Computed values

Calculations on Sn migration by the interstitial mechanism in CaF2 (space group Fm-3m) (path: the lowest for long-range travel, charge +2) with r2SCAN (remark: depends on the cell's size; a rival form or path lies close; it may have changed its form; not checked against measurements) yield a lowest migration barrier over all orientations under +2% biaxial strain in the (001) plane of 2.484 eV.